Calculated properties

| crystal | space group | system | functional | result |
|---|---|---|---|---|
| Ru | P63/mmc | Sc migration by the vacancy mechanism, on Ru's site, paired with a vacancy of Ru | r2SCAN | QB(Sc, TS) from Bader charge analysis 1.51 e; m_Sc at the TS 0 μB; relaxation volume at the saddle point 3.2 Å^3; shortest Sc–Ru separation in the transition-state geometry 2.64 Å |
| single Sc atom on free-standing ML 1H-MoSe2 with one empty Se column | - | at the relaxed adatom position | r2SCAN+rVV10 | QB(Sc) 1.38 e; Hirshfeld atomic spin moment, Sc 0.35 μB; total magnetisation 1 μB; shortest Sc–Mo interatomic distance 2.67 Å; shortest Sc–Se interatomic distance 2.96 Å |
| Nb4N3 | I4/mmm, no. 139 | Sc diffusion via vacancies, occupying the Nb lattice site, associated with a missing Nb atom | r2SCAN | net atomic charge of Sc from Bader analysis, lowest-energy state 1.68 e; m_Sc, lowest-energy state 0 μB; relaxation volume in the lowest-energy state -2.1 Å^3; nearest scandium-nitrogen separation in the lowest-energy state 2.16 Å |
| Ni2Si | Pnma | Sc migration by the vacancy mechanism, on Ni's site, paired with a vacancy of Ni, axes b < a < c | r2SCAN | QB(Sc, TS) from Bader charge analysis 1.44 e; m_Sc at the TS 0 μB; relaxation volume at the saddle point 9.4 Å^3; shortest Sc–Ni separation in the transition-state geometry 2.35 Å; shortest Sc–Si separation in the transition-state geometry 2.49 Å |
| NbN | P-6m2, no. 187 | Sc diffusion via vacancies, occupying the Nb lattice site, associated with a missing Nb atom | r2SCAN | net atomic charge of Sc from Bader analysis, lowest-energy state 1.68 e; m_Sc, lowest-energy state 0 μB; relaxation volume in the lowest-energy state -4.1 Å^3; nearest scandium-nitrogen separation in the lowest-energy state 2.22 Å; nearest scandium-niobium separation in the lowest-energy state 2.85 Å |
| HfZrO4 | Pc, no. 7 | F–Sc complex (F_O–Sc_Hf), polar orthorhombic phase, Hf and Zr in alternate (001) planes, charge 0, on the O site with 2 Hf at 2.04 to 2.13 Å and 1 Zr at 2.17 Å, atom: Sc with 6 O at 2.11 to 2.31 Å and 1 F at 2.15 Å, part of the defect | r2SCAN | Sc Bader charge q (ground state) 2.13 e |